{"formula": "BeCN2", "sg": "Pbcm", "xc": "r2SCAN meta-GGA", "bulk elastic modulus [GPa]": 111}
{"formula": "MnF2", "sg": "P63mc", "xc": "r2SCAN+U", "total magnetic moment per atom [μB per atom]": 0.0}